Calculated properties

1. Ca-Hf co-doped wurtzite GaN with 8.33% Ca and 8.33% Hf on the cation sites, film orientation (0001), 0% biaxial strain, single quasi-random Ga₄₀Ca₄Hf₄N₄₈ supercell, lowest unconstrained path located for switching 48 formula units: HSE06 on r2SCAN+rVV10 geometries calculated energy gap (at the transition state) 2.86 eV
2. Ruddlesden-Popper Sr₄Ti₃O₁₀ with 2 Ti replaced by Hf per 2 formula units, lowest-energy configuration found, relaxed to zero stress, space group P21/c: GGA-PBEsol (remark: not checked against measurements; the Ruddlesden-Popper cell can't hold tilts that may lower it) calculated energy gap 2.05 eV